{"formula": "ZnHg₄Te₅ (100)", "sg": "#119", "case": "4.6 Å thin film", "xc": "PBE", "ionization energy [eV]": 5.08}
{"formula": "marcasite-type RuTe₂ (010)", "case": "6.4 Å thin film", "xc": "PBE", "ionization energy [eV]": 4.70}
{"formula": "GeAsSe", "case": "In-on-Ge substitution (In_Ge) (site 2 of 2) in a sheet, substituted fraction x = 1/8", "xc": "HSE03", "ionization energy [eV]": 6.00}
{"formula": "T2-Al₂MgC₂ (101̄1)", "case": "10.5 Å thin film", "xc": "r²SCAN", "ionization energy [eV]": 3.66}
{"formula": "Ga₃In₂PAs₄ (100)", "sg": "#119", "case": "6.1 Å thin film", "xc": "TPSS", "ionization energy [eV]": 4.89}
{"formula": "orthorhombic KO₄Cl (001)", "case": "7.4 Å thin film", "xc": "PBE+D3", "ionization energy [eV]": 7.40}
{"formula": "δ-GaSe", "sg": "#186", "case": "two-dimensional crystal, 4 ML", "xc": "rev-vdW-DF2", "ionization energy [eV]": 5.46, "measured": "GaSe (phase not stated): ionisation energy = 5.4 eV"}
{"formula": "SnTiS₄", "sg": "#12", "case": "two-dimensional crystal, 1 ML", "xc": "PBE+D3(BJ)", "ionization energy [eV]": 6.33}